DFT results

Q: What does DFT-r2SCAN give for Zn3CdS4 (Amm2, #38)?
A: The lowest q = 0 optical phonon frequency ν_opt (minus sign if imaginary) is 25.02 cm⁻¹, the lattice thermal conductivity at 300 K, averaged over x, y and z is 5.942 W/(m·K) and the mean κ_lat of the monoisotopic crystal at T = 300 K is 6.078 W/(m·K).

Task: estimate the GLLB-SC result for Sr2BaSb2 (P-3m1, #164).
Answer: m_h* (harmonic average over directions) 0.348 m₀